With hybrid DFT (HSE06), we obtain for MgSnPAs (Cc, #9) a formation energy of -0.39 eV/atom.
Calculations on Ba2ZnSi (R3m) with DFT (r2SCAN) yield a formation energy of -0.37 eV/atom.